DFT results

Formula, Space group, System, Theory, Remark, Result
ordered Ba₀.₅Sr₀.₅Ga₃Al₀.₅In₀.₅, "Imm2, no. 44", "biaxial ε∥ = +2%, (010) plane", MS0, doubtful, density of states N(E) averaged over approximately EF ± 0.4 eV 0.299 states/eV per atom
AuRuF₆, "P3̄1c, no. 163", -, PBEsol+DMFT, -, max. long-lived d moment (PM state) 2.726 Bohr magnetons; max. d-shell μ_inst 2.916 Bohr magnetons
Al₃CoPtRu, "P4mm, no. 99", "biaxial ε∥ = +1.5%, (001) plane", PBEsol, -, cell volume per atom 13.2 Å³ per atom
Li2MgCdN2, R3m, -, r2SCAN, -, electron effective mass m* 0.16 m0
cubic Laves phase Os₂U, -, -, HSE06, -, magnetic moment 0.73 μB per atom
Ag4InSn2Sb, I4/mmm, -, WC, -, density of states N(E) averaged over approximately EF ± 0.2 eV 0.472 states/eV per atom
MnGaAl, P42/mmc, -, PBEsol, -, formation energy -0.19 eV atom⁻¹
TiSn3S6Se2, R-3m, -, TASK, -, strong-absorption onset (α = 10 μm⁻¹) 1.787 eV; optical reflectance for 589 nm light 26.97 %; real part of the complex refractive index at 589 nm 3.012; extinction coefficient k at 589 nm 0.632; real part of the complex refractive index at 193 nm 2.338; extinction coefficient k at 193 nm 1.566
AlIrBaO₆, "P3̄1m, no. 162", -, LAK, -, density of states N(E) averaged over approximately EF ± 0.4 eV 0.689 states/eV per atom; spin polarization near the Fermi level -2.89 %; largest single-site spin moment (m_max) 0.126 Bohr magnetons
Li2TeCl6, P-31m, P-31m order with 33% unlike pairs, r²SCAN+D3(BJ), -, formation energy -0.98 eV atom⁻¹
ordered BeSiP₁.₅Sb₀.₅, "C2, no. 5", -, PET-OMAD-S (machine-learned potential), -, cell volume per atom 18.1 Å³ per atom
Al₃Ga₃ScSb₇, "R3m, no. 160", -, r2SCAN, -, directional harmonic mean hole mass ⟨1/mh*⟩⁻¹ 0.189 m0
CuGa2PS2, I-4m2, -, r²SCANh, -, theoretical E_gap 1.47 eV
B₄N₂PAs, "Cm, no. 8", -, WC, doubtful: it includes the strain energy of another functional's geometry, formation energy -0.24 eV atom⁻¹
Zn₅Mg₂Se₂Te₅, "R3m, no. 160", -, r2SCAN, -, density 4.953 g/cm^3; ⟨dNN⟩ 2.600 Å; lattice parameter a 4.295 Å; lattice constant c 73.75 Å; mean distance between the zinc site and the 4 closest atoms 2.621 Å
WHf₂Si₂Ge, "Cmmm, no. 65", -, optB88-vdW, -, density of states N(E) averaged over approximately EF ± 0.2 eV 0.555 states/eV per atom
Ta2CrOs, P4/mmm, -, HISS, -, density of states N(E) averaged over approximately EF ± 0.2 eV 0.157 states/eV per atom; average Fermi velocity 5.032 10⁵ m/s; G_Hill 150.1 GPa; aggregate Young's modulus Y (VRH) 384.8 GPa; single-crystal elastic constant C11 575.2 GPa; single-crystal elastic constant C12 149.3 GPa
ordered ZrSe₁.₂Te₀.₈, "P3̄m1, no. 164", -, rVV10, -, cell volume per atom 28.1 Å³ per atom
Ir₂FeMo, "P4/mmm, no. 123", +2.4% uniaxial deformation along [001], PBEsol, -, cell volume per atom 13.5 Å³ per atom
Pt10NiPd, P2/m, -, r²SCAN+rVV10, -, theoretical E_gap 0.00 eV
Hf₃S₄Te₂, "P3m1, no. 156", -, r²SCAN+D3(BJ), -, cell volume per atom 24.8 Å³ per atom
RhPbNaH₆, "F4̄3m, no. 216", -, HSE06, doubtful: it includes the strain energy of another functional's geometry, formation energy -0.18 eV atom⁻¹
Zr₄P, "Pm3̄m, no. 221", -, r2SCAN, -, bulk modulus K 110 GPa
NiPd₅Ge₄, "Pm, no. 6", -1.5% uniaxial deformation along [100], r2SCAN, -, longest Pd bond length in the first coordination shell 3.289 Å; average lateral strain 0.760 %
Al₄B₃P₃As₄, "R3m, no. 160", +1.5% uniaxial deformation along [0001], r2SCAN, -, directional harmonic mean hole mass ⟨1/mh*⟩⁻¹ 0.297 m0; energy relative to the unstrained structure 2.786 meV/atom; stress along the uniaxial loading direction (positive for tension) 3.314 GPa
CrTa₂Ba₃O₉, "P3̄m1, no. 164", "[0001] axis strained by +2%, remaining dimensions unchanged", HSE06, -, magnetic moment 0.13 μB per atom
SrPdCl6, R-3, -, HSE06, -, theoretical minimum direct energy gap 2.669 eV; G_Hill 9.53 GPa; aggregate Young's modulus Y (VRH) 24.77 GPa; single-crystal elastic constant C11 31.87 GPa; single-crystal elastic constant C12 10.50 GPa; single-crystal elastic constant C13 15.83 GPa
ordered NbCoGe₀.₅Si₀.₅, "Pmc2₁, no. 26", -, PET-OMat-S (machine-learned potential), -, G_Hill 105.6 GPa; aggregate Young's modulus Y (VRH) 269.8 GPa; νH 0.277; aggregate compressional wave velocity VP 6.523 km/s; vt (polycrystal) 3.620 km/s; elastic-constant Debye temperature TD 499.4 K
MoW₂, "Cmcm, no. 63", "biaxial ε∥ = +0.8%, (001) plane", CHGNet 0.3.0 (machine-learned potential), -, energy relative to the unstrained structure 1.518 meV/atom; avg. in-plane stress (+ = tension) 1.906 GPa
VTiHfSe₆, "P3m1, no. 156", -, LDA, doubtful: it includes the strain energy of another functional's geometry, formation energy -1.01 eV atom⁻¹
calcium orthovanadate, "C2/m, no. 12", -0.75% uniaxial deformation along [010], r2SCAN, -, directional harmonic mean hole mass ⟨1/mh*⟩⁻¹ 2.368 m0; energy relative to the unstrained structure 0.331 meV/atom; stress along the uniaxial loading direction (positive for tension) -0.879 GPa
SnAgSb, "P3m1, no. 156", -, r2SCAN, -, lattice parameter a 4.191 Å; lattice constant c 5.046 Å; density 7.535 g/cm^3; ⟨dNN⟩ 2.929 Å; shortest Sn–neighbor distance in the first coordination shell 2.957 Å; longest Sn bond length in the first coordination shell 2.970 Å